Calculated properties

strontium palladium germanide (Sr2Pd6Ge3) (#157), K_Sr defect, 1 in 6 by r²SCAN → substitution energy E_sub 2.11 eV
vanadium sulfide (V5S8) (#12), Au_V defect (site 1 of 3), 1 in 10 by PBEsol → substitution energy E_sub 3.18 eV
Y-Zr-Zn compound YZrZn2 (#225), La_Y defect, 1 in 8 by r²SCAN → substitution energy E_sub 0.68 eV
barium palladium antimonide (BaPd2Sb2) (#129), Pb_Sb defect (4-fold site), 1 in 12 by HSE06 → substitution energy E_sub 0.49 eV
NbZrSi2As2 (#99), Ti_Zr defect, 1 in 4 by r²SCAN+SOC (remark: doubtful: it includes the strain energy of another functional's geometry) → substitution energy E_sub 0.57 eV
BaNb4O6 (P4/mmm), Pb substituting for Nb (5-fold site), 1 in 16 by PET-OMAD-S (machine-learned potential) → substitution energy E_sub 5.10 eV
Al3B2P4As (#8), In_Al defect (next to 1 As and 3 P), 1 in 21 by r²SCAN → substitution energy E_sub 1.07 eV
SbPbF7 (#2), In_Pb defect, 1 in 4 by HSE06 (remark: doubtful: it includes the strain energy of another functional's geometry) → substitution energy E_sub 1.60 eV